Calculated properties

* Sr$_{2}$Cu$_{4}$ZnSi$_{3}$ (space group P-4m2), Cu$_{i}^{×}$, 30-atom cell: r2SCAN density of states within about 0.4 eV of the Fermi level 0.365 states/eV per atom
* MgZn5S3Se3 (space group Cm), P substituting for S (next to 2 Mg and 2 Zn), 16.7% P: PBEsol+U calculated widest gap near the Fermi level 1.819 eV, calculated gap between filled and empty levels 0.000 eV
* LaYAl$_{2}$O$_{6}$ (space group Imm2): vdW-DF-cx (remark: doubtful: it includes the strain energy of another functional's geometry) energy of mixing from LaAlO3 and YAlO3 in the Imma structure 15.71 meV/atom
* ordered Cd$_{0.75}$Zn$_{0.25}$S$_{0.75}$Te$_{0.25}$ (space group Cm): PBEsol lowest optical phonon at the zone centre (negative if imaginary) 30.18 cm⁻¹